{"formula": "cubic SnH2F2", "sg": "Im-3m", "xc": "r²SCAN+rVV10, calibrated", "¹¹⁹Sn isomer shift [mm/s]": 1.25}
{"formula": "rhombohedral BaSn2Sb2", "sg": "R-3m", "case": "element: Sn", "xc": "r²SCAN, calibrated", "¹¹⁹Sn isomer shift [mm/s]": 2.86}